Simulation summary

Calculations on the (31-1) surface of RbLiMoO4 in Cc (ending in O over O, from the bulk band edges) with r²SCAN yield an ionization potential (IP) of 7.49 eV. Calculations on a N monovacancy in calcium magnesium nitride (CaMg2N2) in P-3m1 with DD-RSH-CAM yield a (3+/2+) charge transition level above the VBM of 0.36 eV, a (3+/2+) charge transition level below the CBM of 3.31 eV, a (2+/+) charge transition level above the VBM of 1.16 eV, a (2+/+) charge transition level below the CBM of 2.52 eV, a (+/0) charge transition level above the VBM of 3.66 eV and a donor ionization energy (+/0) of 0.02 eV.